Computed values

Hf4Pd (space group I4/mmm)
functional: r2SCAN meta-GGA
theoretical E_g: 0.0 eV

H2HgF4 (space group C2/m, #12), external pressure of 1.5 GPa
functional: EV93
theoretical E_g: 2.8 eV